Calculations on monoclinic ordered TeBr0.5Cl0.5 (C2/m) with r2SCAN+rVV10 yield a net magnetization of 0.0 μ_B/atom.

Calculations on tetragonal Sc4In2O (I4/mmm) with r2SCAN yield a net magnetization of 0.0 μ_B/atom.

With r2SCAN, we obtain for orthorhombic TbFe4Si2 (Pnnm) (remark: 4f moments left out) a net magnetization of 1.3 μ_B/atom.

With r2SCAN+D4, we obtain for 1T-HfSe2 (P-3m1) a net magnetization of 0.0 μ_B/atom.